{"formula": "Si(100)(2×1) with two F atoms per dimer (one on each Si)", "case": "etch step (*Si)2SnF2 + HF(g) → (*Si)SnF3 + *SiH (HF breaking the Sn-Si back bond; once the site has reacted with 1 F2; Sn in place of the reacting Si atom), periodic slab with a lateral area of 1.18 nm²", "xc": "r²SCAN+rVV10", "remark": "this method missed its lab check on barriers", "reaction barrier measured from the adsorbed initial state [eV]": 1.53, "transition state energy E_TS referenced to the free reactants [eV]": 1.06, "energy barrier for the reverse reaction [eV]": 1.26}
{"formula": "α-cristobalite SiO₂(101) with 4.9 single Si-OH groups per nm²", "case": "reaction O-HfI3* + NH3 → O-HfI2(NH2)* + HI (co-reactant's ligand exchange; following O-H* + HfI4 → O-HfI3* + HI; the grafted Hf is bonded to one O and one OH of the surface), 1.63 nm² slab cell", "xc": "RPBE//r²SCAN+rVV10", "remark": "r2SCAN+rVV10 missed its lab check on barriers; a lower path may exist", "activation energy with respect to the adsorbed reactant [eV]": 1.76, "relative energy of the transition state (zero = separated reactants) [eV]": 1.04, "reverse activation barrier measured from the adsorbed final state [eV]": 0.52, "overall energy barrier including desorption (largest rise from any state to a later one) [eV]": 1.76}